[r²SCAN] ScZrRh2 (Fm-3m): density of states within about 0.4 eV of the Fermi energy = 0.724 states/eV per atom
[DFT-LDA] TaZn₂Al₅ (C2/m): density of states within about 0.4 eV of the Fermi energy = 0.369 states/eV per atom
[HISS] La8GeSe7 (I4/mmm): density of states within about 0.4 eV of the Fermi energy = 0.424 states/eV per atom
[HSE] Ti₃AuC (Cmcm): density of states within about 0.4 eV of the Fermi energy = 0.479 states/eV per atom
[r²SCAN] Pt₃Ag (R3̄m): density of states within about 0.4 eV of the Fermi energy = 0.775 states/eV per atom
[HSE12s] ordered Y₂AgIn₀.₅Ga₀.₅ (R3̄m), neutral Ga antisite on the Y site (Ga(Y)) (14-fold site), 32-site supercell: density of states within about 0.4 eV of the Fermi energy = 0.506 states/eV per atom
[BEEF-vdW] Pd4CuIn (C2/m), Pt substituting for Pd (next to 2 Cu, 3 In and 7 Pd), 1 in 24: density of states within about 0.4 eV of the Fermi energy = 0.529 states/eV per atom
[GGA-PBEsol] CaSc₄Se₅ (C2/m), neutral Se vacancy defect (Vac(Se)) (next to 6 Sc), 30-site supercell: density of states within about 0.4 eV of the Fermi energy = 0.555 states/eV per atom